Simulation summary

formula & symmetry & method & result \\
\hline
Al3 Cr1 Y1 & Pnma & PBE & a-axis lattice constant 8.468 angstrom; cell parameter along the b axis 4.099 angstrom; length of lattice vector c 10.96 angstrom \\
Ag1 Cr7 O12 & Im$\bar{3}$ & PBE+U & a-axis lattice constant 7.465 angstrom \\